Computed values

Within r²SCAN, Ni2ZnGe (P4/mmm) is found to have an average QTAIM atomic volume of Ni of 11.5 Å³, an average QTAIM atomic volume of Zn of 10.7 Å³ and an average QTAIM atomic volume of Ge of 13.7 Å³. triclinic C₁₃H₉ClO₂ (P1̄) was studied in r2SCAN+rVV10, where its average QTAIM atomic volume of C equals 10.3 Å³, its average QTAIM atomic volume of H equals 6.3 Å³, its average QTAIM atomic volume of O equals 15.5 Å³ and its average QTAIM atomic volume of Cl equals 30.1 Å³.